First-principles data

crystal  system  theory  calculated band gap [eV]
PtSSe  nanosheet  MS2  1.82